DFT results

At the DFT-r2SCAN level, triclinic CrF5SZn (P1) shows a length of lattice vector a of 6.144 Å, a unit-cell parameter b of 6.890 Å and a lattice constant c of 7.147 Å.